DFT results

Within r2SCAN+rVV10, Si(100)-(2×1), with one OH and one H on each dimer, and every OH on the same side of the row, after replacing 2.5 OH per nm² by Cl (1.18 nm² cell) (remark: from a provisional projection) is found to have a mean Cl-Si ICOHP (added Cl bonded to 1 Si) of -6.94 eV and a mean Cl-Si bond order ICOBI (added Cl bonded to 1 Si) of 0.87.